DFT results

Calculations on an In atom (bonded to 6 O at 2.07 to 2.37 Å) in amorphous indium gallium oxide with an atomic In:Ga ratio of 2:1 (quenched sample no. 8, free of defects) with LAK on r2SCAN geometries (remark: such values missed their lab check, which had only other elements; a learned potential made the glass) yield a quadrupole coupling C_Q of ¹¹⁵In of -197 MHz.
With DFT-r2SCAN, we obtain for a zinc–nitrogen defect pair (Zn(In)–N(O)) in c-indium(III) oxide (C1 geometry, q = -1) a mean distance from N to 3 In neighbours (for the defect's N) of 2.141 Å and a net spin moment of 1 μB.
Calculations on α-Ga2O3 (R-3c) with W on 6.25% of the Ga sites (2.6×10²¹ cm⁻³) (periodic array of neutral dopants, at the undoped r2SCAN lattice, no spin-orbit coupling) with LAK on r2SCAN geometries (remark: not checked against measurements) yield a computed mean energy of the majority-spin impurity band in the gap (above the valence band edge) of 3.58 eV, a computed bottom of the majority-spin impurity band in the gap (above the valence band edge) of 3.51 eV, a computed top of the majority-spin impurity band in the gap (above the valence band edge) of 3.70 eV, a filling of the majority-spin impurity band in the gap of 100 %, a share on W of the majority-spin impurity band in the gap of 78 % and a share on W's neighbors of the majority-spin impurity band in the gap of 13 %.
With DFT-HSE06, we obtain for an Si2=N• dangling bond near the Si2N2O/Si(001) interface (3.2 Å into the amorphous Si2N2O from interface 2, total charge 0, reaction: N• + H2 → N-H + H) (remark: one path at one site in one model; not checked against measurements) a reaction energy from separated reactants to separated products of -0.60 eV.
With harmonic transition-state theory on r2SCAN+rVV10//rev-vdW-DF2, we obtain for MoCl4(ads) → MoCl3(ads) + Cl(ads) on MoSi2(112) (tetragonal, Si termination, H precoverage 7.3 nm⁻²) (A = 1.24 nm²) (remark: the same calculation in rev-vdW-DF2 missed its lab check on clean surfaces' barriers; the layer rearranges into a higher form than its reference, and a lower one may exist; may be too fast, as any rise to the separated fragments isn't counted) a log10 of the forward rate constant in s⁻¹ (200 °C) of 10.2, a log10 of the forward rate constant in s⁻¹ (300 °C) of 10.7, a log10 of the forward rate constant in s⁻¹ (400 °C) of 11.1 and a log10 of the reaction probability per collision from the gas (300 °C, if the layer doesn't block it) of 0.0.
Calculations on an O atom (bonded to 3 Ga; 3.52 Å from the defect) at an O vacancy (charge +2; the missing O was bonded to 2 In and 2 Ga; nearest metals Ga at 2.2 Å, In at 2.4 Å, In at 2.5 Å, Ga at 3.0 Å and Ga at 3.3 Å) in amorphous phase of In-Ga-Zn-O with 2:3:1 cation stoichiometry with HSE06 on r2SCAN geometries (remark: such values missed their lab check; a learned potential made the glass) yield a quadrupole coupling C_Q of ¹⁷O of 5.84 MHz.
With ωB97M-V//ωB97X-D3(BJ), we obtain for gaseous Pt(C2Me2)(CO) (name: (2-butyne)(carbonyl)platinum) (remark: not checked against measurements) an adiabatic ionization energy of 7.73 eV.
Calculations on the intermediate in the aqueous cleavage of the B-O bond of B(OH)2-OSi(OH)3 (a cluster model of borosilicate glass) by HF2⁻ (2 further explicit waters, etchant at 1 mol/L, associative path; at this point: adduct) with B3LYP-D4/C-PCM yield a B-O distance (bond to the leaving group) of 1.445 Å, a B-F distance (new bond) of 1.441 Å and an angle between the new bond and the bond to the leaving group of 108 degrees.
With LAK on r2SCAN geometries, we obtain for an O atom (bonded to 3 In and 1 Zn; 3.39 Å from the defect) at interstitial H (charge -1; as a hydroxyl; nearest metals In at 2.5 Å, Zn at 2.5 Å, In at 2.6 Å, In at 2.7 Å and In at 3.0 Å) in amorphous In-Zn oxide (In:Zn = 2:1) (remark: such values missed their lab check; a learned potential made the glass; it may ionize in a larger cell; metals trap two of the electrons, and in HSE06 such forms are almost never as stable as charge +1) a quadrupole coupling C_Q of ¹⁷O of -1.72 MHz.
Calculations on the band of the Hf-O stretch of OH bonded to Al and Hf (one mode per cell) at the reacting site after the step O-H* + AlEt3 → O-AlEt2* + C2H6 on hydroxylated monoclinic HfO2(-111), with 2.3 terminal OH and 2.3 bridging OH per nm² (1.3 nm² cell) with r2SCAN+rVV10 (remark: such values missed their lab check in r2SCAN+rVV10; the product may have lower forms) yield a harmonic wavenumber of 434 cm-1 and a harmonic wavenumber with D in place of H of 405 cm-1.
With r2SCAN+rVV10, we obtain for N adatom on a freestanding 1T-phase ZrSe2 monolayer (remark: the same atoms are lower as another defect; such values missed their lab check) a transition level above valence band (+1/0) of 0.22 eV, a transition level below conduction band (+1/0) of 0.62 eV and a transition level relative to the vacuum level (+1/0) of -5.77 eV.
With r2SCAN on HSE06 geometries, we obtain for a phosphorus–magnesium defect pair (P(Si)–Mg(Si)) in 4H-silicon carbide (space group P6_3mc, #186) (4H polytype, charge 0, spin 1/2, on the quasi-cubic site of Si and the quasi-cubic site of Si, about C1 symmetry, nucleus: P with 4 C at 1.74 to 1.84 Å, part of the defect, 3.79 Å from the atom with the most spin) (remark: the isotropic part lacks core polarization) an isotropic ³¹P hyperfine coupling a of -4.99 MHz and an axial ³¹P hyperfine coupling b (A∥ = a + 2b) of 0.50 MHz.